Computed values

| Crystal | Symmetry | System | Method | Remark | Electron spin polarization in an energy window around E_F [%] | max. atomic spin moment m_s [μ_B] |
|---|---|---|---|---|---|---|
| VFeSb | P63/mmc, no. 194 | [1-100] axis strained uniaxially by +1.5% | MS-PBEl | doubtful | 20.38 | 1.108 |